DFT results

Within r2SCAN+rVV10, ZrS2 (Fd-3m, #227) is found to have a volume of 23.4 A^3/atom.

Within r2SCAN, MgNiO3 (R-3) is found to have a volume of 9.3 A^3/atom.

Within HSE06, Ba2TaV3O3F18 (R32, #155) (no spin) is found to have a volume of 43.8 A^3/atom.

Within r2SCAN+rVV10, CuInO(AsO4) (Pnma, #62) is found to have a volume of 12.6 A^3/atom.